First-principles data

La₃MnAlS₇ (P6₃), spin-paired calculation by PBEsol+SOC (remark: doubtful: it includes the strain energy of another functional's geometry) => total energy relative to the ferromagnetically initialized calculation 413.1 meV per Mn atom
rock-salt ZrN (Fm-3m) by WC => DOS near EF (about ±0.4 eV) 0.317 states/eV per atom